Task: estimate the GGA-PBE result for Sr₂HfZrO₆ [P4/mmm] (lattice fixed to that of Ca₂HfZrO₆).
Answer: average nearest-neighbor distance 2.231 angstrom and average distance from the Sr site to its 12 nearest neighbors 2.917 angstrom

Q: What does GGA-PBEsol give for HfTi₃Si₂Ge₂ [Pm] (uniaxially strained by +2% along [100], zero transverse strain)?
A: The average nearest-neighbor distance is 2.556 angstrom, the shortest bond length from Ti to its first coordination sphere is 2.556 angstrom and the maximum distance from Ti to its first-shell neighbors is 2.951 angstrom.

Task: estimate the DFT-LDA result for stishovite (silica) [P4₂/mnm] ([100]–[001] shear strain: +1.2%).
Answer: average nearest-neighbor distance 1.754 angstrom, shortest bond length from O to its first coordination sphere 1.754 angstrom and maximum distance from O to its first-shell neighbors 1.798 angstrom

Q: What does GGA-PBE give for Cd5ZnSSe5 [Pm] (+3.6% uniaxial strain along [010], other dimensions held)?
A: The average nearest-neighbor distance is 2.619 angstrom, the shortest bond length from Zn to its first coordination sphere is 2.502 angstrom and the maximum distance from Zn to its first-shell neighbors is 2.553 angstrom.

Q: What does GGA-PBE give for an atomically thin sheet of tin dioxide?
A: The average nearest-neighbor distance is 2.123 angstrom, the thickness between the outermost atoms is 2.027 angstrom, the a-axis lattice constant is 3.232 angstrom and the average distance from the Sn site to its 6 nearest neighbors is 2.123 angstrom.

Q: What does GGA-PBEsol give for NiAs-type PtSn [P6₃/mmc] (uniaxially strained by +2% along [11̄00], zero transverse strain)?
A: The average nearest-neighbor distance is 2.741 angstrom, the shortest bond length from Sn to its first coordination sphere is 2.762 angstrom and the maximum distance from Sn to its first-shell neighbors is 2.766 angstrom.

Q: What does r²SCAN give for η2-AlCu [C2/m] (+4.5% uniaxial strain along [001], other dimensions held)?
A: The average nearest-neighbor distance is 2.481 angstrom, the shortest bond length from Al to its first coordination sphere is 2.397 angstrom and the maximum distance from Al to its first-shell neighbors is 3.159 angstrom.

Task: estimate the GGA-PBE result for HfTi₄N₅ [Immm] ([010]–[001] shear strain: +1.2%).
Answer: average nearest-neighbor distance 2.133 angstrom, shortest bond length from N to its first coordination sphere 2.116 angstrom and maximum distance from N to its first-shell neighbors 2.209 angstrom

Task: estimate the GGA-PBE result for InAlSb₂ [R3m] ([11̄00]–[0001] shear strain: +4.5%).
Answer: average nearest-neighbor distance 2.736 angstrom, shortest bond length from Al to its first coordination sphere 2.693 angstrom and maximum distance from Al to its first-shell neighbors 2.769 angstrom

Task: estimate the GGA-PBEsol result for Sn6SSe2Te3 [C2/m] (on the lattice of Pb6SSe2Te3).
Answer: average nearest-neighbor distance 3.053 angstrom and average distance from the Sn site to its 6 nearest neighbors 3.121 angstrom

Task: estimate the DFT-LDA result for a sheet of Cd2ZnCl6 (+1.2% biaxial strain in its plane).
Answer: average nearest-neighbor distance 2.471 angstrom, thickness between the outermost atoms 2.753 angstrom, shortest bond length from Cl to its first coordination sphere 2.436 angstrom and maximum distance from Cl to its first-shell neighbors 2.594 angstrom

Q: What does r²SCAN give for BaCoF₄ [Cmc2₁] (under biaxial strain of +1% in the (001) plane, other dimensions fixed)?
A: The average nearest-neighbor distance is 2.125 angstrom, the shortest bond length from Ba to its first coordination sphere is 2.643 angstrom and the maximum distance from Ba to its first-shell neighbors is 2.829 angstrom.

Q: What does DFT-LDA give for ZnCd₃Te₄ [P4̄3m] (uniaxially strained by -3.6% along [110], zero transverse strain)?
A: The average nearest-neighbor distance is 2.645 angstrom, the shortest bond length from Zn to its first coordination sphere is 2.581 angstrom and the maximum distance from Zn to its first-shell neighbors is 2.596 angstrom.

Q: What does PBE+D3(BJ) give for WMoTa₂S₈ [P3m1] (under biaxial strain of -1.5% in the (0001) plane, other dimensions fixed)?
A: The average nearest-neighbor distance is 2.424 angstrom, the shortest bond length from S to its first coordination sphere is 2.404 angstrom and the maximum distance from S to its first-shell neighbors is 2.441 angstrom.

Q: What does GGA-PBE give for an atomically thin sheet of MoSTe (+2% uniaxial strain along the shortest lattice vector)?
A: The average nearest-neighbor distance is 2.530 angstrom, the thickness between the outermost atoms is 3.364 angstrom, the shortest bond length from Mo to its first coordination sphere is 2.434 angstrom, the maximum distance from Mo to its first-shell neighbors is 2.738 angstrom and the in-plane lateral strain is -0.458 %.

Q: What does PBE+D3(BJ) give for zinc germanium nitride [P6̄m2] (lattice fixed to that of ZnSiN₂)?
A: The average nearest-neighbor distance is 1.812 angstrom and the average distance from the Ge site to its 3 nearest neighbors is 1.812 angstrom.

Task: estimate the PBE+D3(BJ) result for HfPtSSe₃ [P3m1] ([112̄0]–[0001] shear strain: +4.5%).
Answer: average nearest-neighbor distance 2.547 angstrom, shortest bond length from Se to its first coordination sphere 2.504 angstrom and maximum distance from Se to its first-shell neighbors 2.685 angstrom

Task: estimate the GGA-PBE result for VWO₄ [Pmn2₁] (lattice fixed to that of NbWO₄).
Answer: average nearest-neighbor distance 1.940 angstrom and average distance from the V site to its 6 nearest neighbors 2.047 angstrom

Task: estimate the GGA-PBEsol result for an atomically thin sheet of BiSbTe₃ (ε_biax = -1.5% in plane).
Answer: average nearest-neighbor distance 3.020 angstrom, thickness between the outermost atoms 7.539 angstrom, shortest bond length from Bi to its first coordination sphere 3.019 angstrom and maximum distance from Bi to its first-shell neighbors 3.210 angstrom

Q: What does GGA-PBE give for ScAlN₂ [P6̄m2] (lattice fixed to that of GaAlN₂)?
A: The average nearest-neighbor distance is 1.917 angstrom and the average distance from the Sc site to its 3 nearest neighbors is 1.917 angstrom.

Task: estimate the r²SCAN result for PbSiGe2 [P-4m2] (on the lattice of SnSiGe2).
Answer: average nearest-neighbor distance 2.485 angstrom and average distance from the Pb site to its 4 nearest neighbors 2.637 angstrom

Task: estimate the GGA-PBEsol result for YScInN3 [Imm2] (on the lattice of YScGaN3).
Answer: average nearest-neighbor distance 2.215 angstrom and average distance from the In site to its 6 nearest neighbors 2.295 angstrom

Task: estimate the r²SCAN result for germanium monosulfide [Fm3̄m] (lattice fixed to that of GeSe).
Answer: average nearest-neighbor distance 2.808 angstrom and average distance from the S site to its 6 nearest neighbors 2.808 angstrom

Q: What does PBE+D3(BJ) give for tetradymite-type Sb₂SeTe₂ [R3̄m] (under biaxial strain of +1.5% in the (0001) plane, other dimensions fixed)?
A: The average nearest-neighbor distance is 3.006 angstrom, the shortest bond length from Te to its first coordination sphere is 3.003 angstrom and the maximum distance from Te to its first-shell neighbors is 3.003 angstrom.

Q: What does r²SCAN give for In₄O₄TeSe [Cmmm] (lattice fixed to that of Bi₄O₄TeSe)?
A: The average nearest-neighbor distance is 2.476 angstrom and the average distance from the In site to its 4 nearest neighbors is 2.222 angstrom.

Task: estimate the GGA-PBE result for Ga₅P₃As₂ [R3m] (lattice fixed to that of In₅P₃As₂).
Answer: average nearest-neighbor distance 2.589 angstrom and average distance from the Ga site to its 4 nearest neighbors 2.620 angstrom

Task: estimate the GGA-PBEsol result for Li8SiO6 [P63cm] (+3% shear strain between [11-20] and [1-100]).
Answer: average nearest-neighbor distance 1.833 angstrom, shortest bond length from O to its first coordination sphere 1.642 angstrom and maximum distance from O to its first-shell neighbors 2.035 angstrom

Task: estimate the r²SCAN result for Ba₃Al₂Si₂ [Immm] (under biaxial strain of +3% in the (100) plane, other dimensions fixed).
Answer: average nearest-neighbor distance 3.004 angstrom, shortest bond length from Ba to its first coordination sphere 3.565 angstrom and maximum distance from Ba to its first-shell neighbors 3.839 angstrom

Q: What does GGA-PBEsol give for AlBN₂ [P3m1] (uniaxially strained by -3% along [112̄0], zero transverse strain)?
A: The average nearest-neighbor distance is 1.624 angstrom, the shortest bond length from N to its first coordination sphere is 1.512 angstrom and the maximum distance from N to its first-shell neighbors is 1.885 angstrom.

Q: What does r²SCAN give for HgZnS₂ [P6₃mc] ([11̄00]–[0001] shear strain: +2.25%)?
A: The average nearest-neighbor distance is 2.386 angstrom, the shortest bond length from Hg to its first coordination sphere is 2.524 angstrom and the maximum distance from Hg to its first-shell neighbors is 2.536 angstrom.

Task: estimate the GGA-PBE result for Al₆P₅As [Cm] (lattice fixed to that of Ga₆P₅As).
Answer: average nearest-neighbor distance 2.328 angstrom and average distance from the Al site to its 4 nearest neighbors 2.446 angstrom

Q: What does GGA-PBE give for an atomically thin sheet of Cu₂Ga₂SeSTe₂?
A: The average nearest-neighbor distance is 2.435 angstrom, the thickness between the outermost atoms is 3.623 angstrom, the a-axis lattice constant is 3.894 angstrom, the b is 7.187 angstrom and the average distance from the Cu site to its 4 nearest neighbors is 2.371 angstrom.